Simulation summary

r²SCAN+rVV10 gives a full inhibitor layer of isopropanol (bound by iPrOH + OH* → C3H7O* + H2O) on methylated amorphous SiO₂ as a model for SiOCH, with 2.8 Si–CH₃ nm⁻² and 1.4 OH nm⁻² (1.45 nm² cell, 0.7 molecules per nm²) (remark: another form might fill its gaps; one patch of a glass that a learned potential made; the slab may have a lower form; this layer may not form) a mean O–Si bond distance between adsorbate and surface of 1.61 Å, a mean qB of the largest adsorbed fragment of each molecule of -0.82 e and a supercell dipole moment change from the uninhibited surface, positive when the positive end points to the vacuum of 0.05 e Å.